Computed values

Q: What does GGA-PBEsol give for the band of the bend of OH bonded to Si (one mode per cell) at the reacting site after the step O-H* + InMe3 → O-InMe2* + CH4 on α-cristobalite SiO2(101) with 4.9 single silanols per nm² (1.6 nm² cell) (remark: not checked against measurements; the product may have lower forms)?
A: The IR intensity per cell from the dynamic dipole normal to the surface is 43 km/mol.

Q: What does rev-vdW-DF2 give for the band of the symmetric N-H stretch of weakly hydrogen-bonded NH2 bonded to Hf and Si (one mode per cell) at the reacting site after the step N-H* + Hf(OMe)4 → N-Hf(OMe)3* + MeOH on NH2/NH-terminated β-Si3N4(0001) (6.0 NH2 nm⁻², 6.0 NH nm⁻²) (1.5 nm² surface cell) (remark: not checked against measurements; the product may have lower forms)?
A: The IR intensity per cell from the dynamic dipole normal to the surface is 0.5 km/mol.

Task: estimate the rev-vdW-DF2 result for the band of the antisymmetric C-H stretch of CH3 bonded to C (6 modes per cell) at the reacting site after the step Si-H* + Hf(NEtMe)4 → Si-Hf(NEtMe)3* + HNEtMe on Si(100)-(2×1)-H phase with all dimers doubly occupied as H–Si–Si–H (1.2 nm² surface cell) (remark: not checked against measurements; the product may have lower forms).
Answer: IR intensity per cell from the dynamic dipole normal to the surface 27 km/mol